DFT results

We ran scalar-relativistic r²SCAN on the isolated neutral Hf–Pb diatomic system (lowest electronic state found, relative to the separate atoms) (remark: not checked against measurements) and found that its two-body interaction energy at 0.45 Å separation is 7793.9 eV, its two-body interaction energy at 0.5 Å separation is 5450.2 eV, its two-body interaction energy at 0.6 Å separation is 2792.2 eV, its two-body interaction energy at 0.7 Å separation is 1547.3 eV, its two-body interaction energy at 0.8 Å separation is 897.3 eV and its two-body interaction energy at 0.9 Å separation is 539.8 eV.
When the gas-phase reaction FeCl2 → FeCl + Cl is calculated with r²SCAN-D4//PBE0-D3(BJ) (remark: a ground state's spin is unsure), the ΔH_diss(298 K) of the bond is 471.4 kJ/mol.
When the gas-phase dissociation Cu(acac)(C2H4) → Cu(acac) + C2H4 (acac: acetylacetonato) is calculated with r²SCAN-D4//ωB97X-D3(BJ) (remark: not checked against measurements), the energy required to break the bond at T = 0 K is 2.02 eV.
We ran optB88-vdW//rev-vdW-DF2 on the dissociation of CH2C* into CHC* and H* on the Si-terminated TiSi(210) surface (lattice parameters b < c < a) (remark: the same calculation in rev-vdW-DF2 missed its lab check) and found that its energy barrier for the surface reaction from the adsorbed initial state is 1.11 eV.
When the isolated neutral Ti–Rh diatomic system (lowest electronic state found, spin-unrestricted) is calculated with scalar-relativistic r²SCAN, the expectation value of the S² operator with the atoms 0.6 Å apart is 3.76, the expectation value of the S² operator with the atoms 0.7 Å apart is 0.77, the expectation value of the S² operator with the atoms 0.8 Å apart is 0.77, the expectation value of the S² operator with the atoms 0.9 Å apart is 0.77, the expectation value of the S² operator with the atoms 1 Å apart is 0.77 and the expectation value of the S² operator with the atoms 1.1 Å apart is 0.78.
We ran LAK on r²SCAN geometries on an O atom (bonded to 3 In and 1 Zn; 3.26 Å from the defect) at an O vacancy holding one H (charge +1; as H on metal; the missing O was bonded to 3 In and 1 Zn; nearest metals Zn at 2.2 Å, In at 2.2 Å, In at 2.3 Å, In at 2.3 Å and Zn at 3.4 Å) in amorphous In-Zn oxide (In:Zn = 2:1) (remark: such values missed their lab check; a learned potential made the glass) and found that its ¹⁷O quadrupolar coupling constant C_Q is -1.90 MHz.
When a Co-for-vanadium substitution in trigonal N1 V2 [P-31m, no. 162] is calculated with PBEsol on r²SCAN geometries (remark: not checked against measurements), the dissolution energy of Co with elemental bulk Co and V as reference states is 1.95 eV.
We ran r2SCAN on a Ru-for-Al substitution in corundum (Al2O3) (net spin 2 μB at charge +1 and 1 μB at charge 0) and found that its ΔQ (+1/0) is 0.89 amu^½ Å and its maximum displacement of any atom between the q = +1 and q = 0 geometries is 0.08 angstrom.